DFT results

Hf4SiGe3S4 (I-42m) was studied in GGA-PBEsol, where its density equals 9.033 g/cm³, its mean distance to the nearest neighbour equals 2.608 Å, its lattice constant a equals 5.043 Å, its lattice constant c equals 15.73 Å, its mean distance from Si to its 8 nearest neighbours equals 2.655 Å and its mean distance from Ge to its 8 nearest neighbours equals 2.662 Å.

Within r²SCAN, delta-Al3Ni2 is found to have a density of states within about 0.2 eV of the Fermi level of 0.236 states/eV per atom, a Drude plasma energy (mean over directions) of 5.381 eV, a Drude plasma energy (in the basal plane) of 5.785 eV, a Drude plasma energy (along c) of 4.465 eV, a resistivity times mean free path, ρλ (mean over directions) of 14.27 10⁻¹⁶ Ω m² and a resistivity times mean free path, ρλ (in the basal plane) of 12.30 10⁻¹⁶ Ω m².